Calculated properties

* MgCdZn6O8 (space group Cm): PBE+D3 (remark: doubtful: it includes the strain energy of another functional's geometry) ΔH_mix relative to CdZn3O4 (Cm) and MgZn3O4 (Cm) 4.970 meV atom⁻¹